## unmodified RuO2 (110) surface, ordered monolayer of the amine C18H39N (R-NH2 → RNH2*, R = octadecyl), 3.4 molecules per nm², 2 per cell
BEEF-vdW on rev-vdW-DF2 geometries results
remark: not checked against measurements; r2SCAN+rVV10's magnetism here may be an artefact; without spin, though the layer may be magnetic
reaction energy per molecule (from the uncoated surface and the gas, negative if favourable): -2.50 eV

## low-cristobalite SiO2(101) carrying 4.9 single (Q³) SiOH groups per 100 Å², reaction O-In(NMe2)2* + NH3 → O-In(NH2)(NMe2)* + HNMe2 (co-reactant's ligand exchange; following O-H* + In(NMe2)3 → O-In(NMe2)2* + HNMe2; the grafted In is bonded to one O and one OH of the surface), 1.63 nm² cell
RPBE//r²SCAN+rVV10 results
remark: r2SCAN+rVV10 missed its lab check on barriers; a barrierless path may exist; a higher saddle may lie on the way; a lower path may exist; the saddle covers only a later part of the step; the starting surface has a lower form
activation barrier (from the adsorbed state): 0.00 eV
transition-state energy (relative to the separated reactants): -0.36 eV

## cubic Sc2O3 in Ia-3, Pd on Sc's site, on the 8a site with 6 O neighbours at a mean 2.12 Å, with the pure elements as reservoirs
rev-vdW-DF2 with HSE06 band edges results
remark: not checked against measurements
formation energy with Fermi level in mid gap: 8.86 eV
most stable charge with Fermi level in mid gap: 0.00 e

## amorphous Ga-Zn oxide (Ga:Zn = 2:1), O atom (bonded to 2 Ga and 1 Zn; 3.07 Å from the defect) at interstitial H (charge +1; as a hydroxyl; nearest metals Ga at 2.4 Å, Ga at 2.6 Å, Zn at 2.6 Å, Ga at 2.6 Å and Zn at 3.2 Å)
HSE06 on r²SCAN geometries results
remark: such values missed their lab check; a learned potential made the glass
quadrupole coupling C_Q of ¹⁷O: 5.75 MHz